Task: estimate the MACE-MPA-0 (machine-learned potential) result for LaGaO3 (Pm-3m) (at 6 GPa).
Answer: lowest optical phonon at the zone centre (negative if imaginary) 78.44 cm⁻¹

Task: estimate the SevenNet-0 (machine-learned potential) result for Nb2S5 (Pmmn).
Answer: lowest optical phonon at the zone centre (negative if imaginary) 30.50 cm⁻¹